## (112̄0) rhombohedral AlIn₄P₃As₂ surface (R3m), d_slab = 8.3 Å
DFT (PBE) results
remark: doubtful: it includes the strain energy of another functional's geometry
surface formation energy: 0.48 J/m2

## rutile (TiO₂), (001) surface plane, d_slab = 14.6 Å
DFT (LDA) results
surface formation energy: 1.60 J/m2
lab value: TiO2 (rutile, P42/mnm): mean surface energy = 2.2 J/m² (calorimetry)

## (112̄0) rhombohedral Al₂CS surface (R3m), d_slab = 3.5 Å
PET-OMAD-S (machine-learned potential) results
surface formation energy: 0.79 J/m2

## (0001) rhombohedral AlGaO₃ surface (R3̄), d_slab = 17.7 Å
DFT (PBEsol) results
surface formation energy: 1.12 J/m2

## Ni2Ge (P63/mmc), (11-20) surface, 7.9 Å film
revPBE results
surface formation energy: 1.29 J/m2

## LiFeSSe (P3m1), (11-20) surface, 8.8 Å film
DFT (LDA) results
remark: doubtful
surface formation energy: 0.20 J/m2

## (010) triclinic TaScO₄ surface (P1̄), d_slab = 15.3 Å
MACE-MPA-0 (machine-learned potential) results
surface formation energy: 1.62 J/m2

## (112̄0) trigonal NiPtFe surface (P3m1), d_slab = 6.6 Å
PET-OMat-S (machine-learned potential) results
surface formation energy: 2.20 J/m2

## (100) orthorhombic PdSeS surface (Pca2₁), d_slab = 11.7 Å
WC results
remark: doubtful: it includes the strain energy of another functional's geometry
surface formation energy: 0.52 J/m2

## (0001) trigonal Al₃Pt₂ surface (P3̄m1), d_slab = 15.7 Å
PET-OMat-S (machine-learned potential) results
surface formation energy: 1.37 J/m2

## zinc-blende GaP (F-43m), (110) surface, 3.8 Å film
PBE+D3 results
remark: doubtful: it includes the strain energy of another functional's geometry
surface formation energy: 0.77 J/m2
lab value: surface energy = 0.94 J/m² ((110) face, fracture energy, fracture experiments)

## 4H-Ag (P63/mmc), (0001) surface, 7.3 Å film
PET-OMat-S (machine-learned potential) results
surface formation energy: 0.72 J/m2
lab value: Ag (phase not stated): mean surface energy = 1.12 J/m² (at melting point)

## (100) tetragonal AlSb surface (I4̄m2), d_slab = 13.7 Å
DFT (PBE) results
surface formation energy: 0.44 J/m2

## (112̄0) hexagonal MoTiN₂ surface (P6̄m2), d_slab = 4.3 Å
r²SCAN+rVV10 results
remark: doubtful: it includes the strain energy of another functional's geometry
surface formation energy: 3.20 J/m2

## (112̄0) trigonal GaInNAs surface (P3m1), d_slab = 5.4 Å
SevenNet-0 (machine-learned potential) results
surface formation energy: 0.01 J/m2

## (110) rock-salt BiY surface, d_slab = 6.6 Å
DFT (PBEsol) results
surface formation energy: 1.11 J/m2